crystal	symmetry	system	theory	remark	result
aluminium nitride	-	osmium dopant on an aluminum site, charge -1, spin 1, about C3v symmetry, nucleus: Al with 4 N at 1.87 to 1.93 Å, 3.27 Å from the atom with the most spin, mean of 3 alike	DD-PBE0 on HSE06 geometries	-	quadrupole coupling eQVzz/h of ²⁷Al 4.86 MHz; net spin on the atom (in its Voronoi cell) 0.004 electrons
Ge(111), with one H on each top Ge atom	-	etch step F2(g) → F (on a further Ge) + F (on a further Ge), with the surface's Ge-H parted, and Ge-H and H-F formed (the first reaction of F2 near the Ge-Ge back bond of (*Ge)GeF3; once the site has reacted with 2 HF), 1.25 nm² cell	r2SCAN+rVV10	-	change in the cell's outward dipole (with the products adsorbed, from the surface before the step) -0.02 e Å
an O vacancy with added S near the interface of amorphous Al2O3 on β-Ga2O3(-201)	-	1.1 Å into the β-Ga2O3 from interface 1	hybrid DFT (HSE06)	one site in one model; shallow levels aren't counted	stable charge with the Fermi level at the VBM of β-Ga2O3 2 e; stable charge with the Fermi level at the CBM of β-Ga2O3 0.00 e
amorphous HfO₂ surface carrying 6.7 × 10¹⁴ OH/cm²	-	band of the Mo-O stretch of O bonded to Mo (one mode per cell) at the reacting site after the step O-H* + MoO2Cl2 → O-MoO2Cl* + HCl, supercell cross-section 1.2 nm²	DFT-PBEsol	not checked against measurements; one small patch, and a learned potential made the glass; the product may have lower forms	infrared intensity (per cell, field normal to the surface) 87 km/mol
polar Pca2_1 Hf₀.₅Zr₀.₅O₂(001) slab between the (110) faces of two molybdenum electrodes shorted together	-	8 cation planes thick, ordered alloy, bcc Mo strained to fit the film, abrupt single-domain model, polarization counted from cubic fluorite, with Al in place of the metal of the electrode's first plane at its top interface, polarized away from the top interface, at the interface that the polarization points toward	r2SCAN+rVV10	not checked against measurements; an electrode reconstructed; the film reconstructed here	areal density of contacts from the film's Zr to the electrode's Mo 13.9 per nm²; shortest length of contacts from the film's Zr to the electrode's Mo 2.79 Å; mean length of contacts from the film's Zr to the electrode's Mo 3.18 Å
diffusive transport of nitrogen along the Σ3[11̄0](111) symmetric tilt GB in molybdenum (bcc)	-	-	DFT (r2SCAN)	this method missed its lab check	energy of the substitutional N above the most stable state of N there 1.20 eV; energy of the interstitial N above the most stable state of N there 0.00 eV
atomic O on the Ru(10-11) surface	-	the most weakly bound atom of an adsorbed layer of 10.6 O atoms/nm² (7 per cell), with the others left on the surface, most stable site	rev-vdW-DF2	-	vibrational frequency of O in the fixed host (lowest of three modes) 219 cm⁻¹; vibrational frequency of O in the fixed host (middle of three modes) 324 cm⁻¹; vibrational frequency of O in the fixed host (highest of three modes) 470 cm⁻¹
Pt2Al3	P-3m1	free-standing 0.42 nm thick (01-12) film, 6 atomic layers, 300 K, current along [2-1-10]	RPBE on rescaled r2SCAN geometries	not checked against measurements	ballistic conductance per width 4.31 G₀/nm; ballistic conductance per cross-sectional area 0.779 ×10¹⁵ S/m²; ratio to the bulk's ballistic conductance per area 1.64; ratio to the bulk's conductivity (at the same constant relaxation time) 1.19
surface reaction Rh(cyclo[C(CHCH₃)CHCHCHCH])(chd)(ads) → Rh(chd)(ads) + cyclo[C(CHCH₃)CHCHCHCH](ads) on Rh(111)	-	chd: 1,3-cyclohexadiene	harmonic transition-state theory on RPBE//rev-vdW-DF2	an adsorbate's ring lies on the surface, and has nearly left its metal	log10 of the forward rate constant in s⁻¹ (200 °C) 7.3; log10 of the forward rate constant in s⁻¹ (300 °C) 8.4; log10 of the forward rate constant in s⁻¹ (400 °C) 9.1
product complex of the vapor-phase ligand redistribution InCl₃ + In(CH₃)₃ → In(CH₃)Cl₂ + In(CH₃)₂Cl	-	spin-zero state	PBE0-D3(BJ)//ωB97X-D3(BJ)	not checked against measurements	enthalpy at 298 K relative to the separated reactants -196.4 kJ/mol
β-Si3N4(0001) with 6.0 NH2 and 6.0 NH per nm²	-	reaction N-H* + SiCl4 → N-SiCl3* + HCl (first ligand exchange), 1.50 nm² cell	transition-state theory on rev-vdW-DF2//r2SCAN+rVV10	r2SCAN+rVV10 missed its lab check on barriers; a lower path may exist	log10 of the rate of crossing the barrier in s⁻¹ (from the gas at 1 Torr, per free site, 100 °C) 0.8; log10 of the rate of crossing the barrier in s⁻¹ (from the gas at 1 Torr, per free site, 200 °C) 0.8; log10 of the rate of crossing the barrier in s⁻¹ (from the gas at 1 Torr, per free site, 300 °C) 0.9; log10 of the rate of crossing the barrier in s⁻¹ (from the gas at 1 Torr, per free site, 400 °C) 0.9
divanadium nitride	P3̄1m	titanium dopant on a vanadium site	DFT (r2SCAN)	not checked against measurements	solution energy (against bulk Ti and bulk V) -0.58 eV
amorphous oxide of Ga and Zn in the atomic ratio 1:1	-	O atom (neighbours Ga at 1.85 Å (which has 4 O), Ga at 1.87 Å (4 O), Zn at 2.07 Å (5 O); 2.59 Å from the defect) at interstitial H (charge -1; as H on metal; nearest metals Zn at 1.7 Å, Zn at 1.7 Å, Ga at 2.6 Å, Ga at 3.0 Å and Zn at 3.4 Å)	LAK ΔSCF on r2SCAN geometries	not checked against measurements; a learned potential made the glass; the structure isn't a minimum in HSE06; usually not the lowest form at this charge; without the cell's charged background, about 0.2 eV higher per unit of positive charge	core-level O 1s binding-energy shift (relative to its element's mean in the defect-free film) 0.05 eV
H interstitial close to the Si(001)/HfO₂ interface	-	0.5 Å into the Si from interface 2, the lower (001) face of Si against HfO2, bonded to 1 O at charge +1, bonded to 2 Hf at charge -1	TASK	one site in one model; its depth differs with its charge; the same calculation in HSE06 missed its lab check	effective correlation energy U (charge 0) -2.33 eV
α-cristobalite SiO2(101) with 2.4 OSiMe3 and 2.4 OH per nm²	-	C atom (in a molecule with no bond to the surface; bonded to 3 H and O; C-O 1.39 Å; one of 3 alike) of intact adsorbed Hf(OMe)4, coverage 0.61 per nm²	r2SCAN on r2SCAN+rVV10 geometries	one of several forms of this termination	Bader charge of C (ground state) 0.56 e; Bader charge of C (with the core hole, counting its charge) -0.50 e; adsorbate's gain of Bader electrons with the core hole (which overstates the charge transfer) 0.05; range of the initial-state C 1s shifts over the like atoms (highest less lowest) 0.08 eV
clean anatase TiO₂(101)	-	C atom (bonded to H and 2 C) of intact adsorbed hexafluoroacetylacetone (enol), surface coverage 0.86 nm⁻²	r2SCAN+rVV10	at best metastable, as a reacted form is lower	bond length C-H 1.08 Å; shortest bond length C-C 1.34 Å; longest bond length C-C 1.50 Å; height above the adsorbate-free surface's top heavy atom 2.2 Å
Si-H cleavage in SiH₂(NH₂)-H + HF₂⁻ (aq) (model cluster of hydrogen-rich nitride or polysilazane)	-	with 3 extra explicit water molecules and 1 M etchant, via an associative route	DLPNO-CCSD(T)/CBS//B3LYP-D4 plus ωB97M-V/SMD solvation	this method missed its lab check	Gibbs energy of the third intermediate relative to the separated reactants (with the bond broken and a new group on the center, 25 °C) 24.7 kJ/mol; Gibbs energy of the fourth transition state relative to the separated reactants (H transfer, 25 °C) 40.9 kJ/mol; Gibbs energy of the product complex relative to the separated reactants (25 °C) -85.5 kJ/mol
an extra K atom in amorphous Ta50N32O18	-	relaxed from the largest voids, mean over sites	RPBE on r2SCAN geometries	not checked against measurements; a learned potential made the glass; the glass settled further at some sites	solution energy (against bulk K) 0.46 eV
theta-aluminum(III) oxide	C2/m	nitrogen dopant on an oxygen site next to a nitrogen dopant on an oxygen site, q = -1, S = 1/2, O site (3 Al neighbors, mean distance 1.79 Å) and O site (3 Al neighbors, mean distance 1.79 Å), near-C2h symmetry	DD-PBE0 on HSE06 geometries	this charge is never the stable one	net spin on all the Al atoms 0.01 electrons; net spin on all the N atoms 0.95 electrons; net spin on all the O atoms 0.04 electrons
gaseous BCl(PH3)	-	name: chloro(phosphine)boron	PBE0-D3(BJ)//ωB97X-D3(BJ)	not checked against measurements; a ground state's spin is unsure; the neutral has a lower form; this method's vertical and adiabatic electronic energies are in an impossible order, so at least one is poor	adiabatic electron affinity (the anion is rearranged) 3.36 eV
H/Si(110) (H-capped everywhere but the reacting site)	-	band of the Ge-Si stretch of SiH bonded to two Cl and Ge (one mode per cell) at the reacting site after the step SiHCl3(g) → SiHCl2* + Cl* (at two bonded surface atoms (bare Ge and bare Ge)), supercell cross-section 1.3 nm²	r2SCAN+rVV10	the product may have lower forms	harmonic wavenumber 331 cm-1; harmonic wavenumber with D in place of H 321 cm-1
reaction Co(tmeda)Cl2* → CoCl2* + tmeda* on Si-terminated CoSi2(111) precovered with 8.1 Cl per nm²	-	1.49 nm² cell, tmeda: tetramethylethylenediamine	harmonic transition-state theory on r2SCAN+rVV10//rev-vdW-DF2	the same calculation in rev-vdW-DF2 missed its lab check on clean surfaces' barriers; the surface itself rearranges; only an estimate, as no saddle converged; may be too fast, as any rise to the separated fragments isn't counted	log10 of the forward rate constant in s⁻¹ (200 °C) -9.6; log10 of the forward rate constant in s⁻¹ (300 °C) -5.2; log10 of the forward rate constant in s⁻¹ (400 °C) -2.1; log10 of the reaction probability per collision from the gas (300 °C, if the layer doesn't block it) -16.2
Zn2SnO4 (P4122) with Zr on 12.5% of the Sn sites (1.5×10²¹ cm⁻³)	-	periodic array of neutral dopants, at the undoped r2SCAN lattice, no spin-orbit coupling	DFT (r2SCAN)	not checked against measurements	number of free carriers per dopant in the host's bands 0.00
amorphous In-Zn oxide (In:Zn = 1:1)	-	O atom (bonded to 1 In and 3 Zn; 3.32 Å from the defect) at an O vacancy holding one H (charge +1; as H on metal; the missing O was bonded to 1 In and 2 Zn; nearest metals Zn at 1.7 Å, Zn at 1.9 Å, In at 2.2 Å, Zn at 3.3 Å and Zn at 3.5 Å)	HSE06 on r2SCAN geometries	such values missed their lab check; a learned potential made the glass; the sign means little, as η is near 1	quadrupole coupling C_Q of ¹⁷O -2.34 MHz